Calculated properties

formula	case	functional	remark	reaction energy per added molecule (from 0 to 0.7 per nm²) [eV]	reaction energy per added molecule (from 0.7 to 1.4 per nm²) [eV]
methylated amorphous SiO₂ with 2.8 Si-CH₃/nm² and 1.4 OH/nm² (model of SiOCH)	inhibitor layer of methoxytrimethylsilane (bound by SiMe3(OMe) + H* → SiC3H9* + CH4O), lateral cell area: 1.45 nm²	ωB97M-V//r2SCAN+rVV10	r2SCAN+rVV10 missed its lab check on layers' densities and losses; another form might fill its gaps; one patch of a glass that a learned potential made; the slab may have a lower form; this layer may not form	-0.49	0.68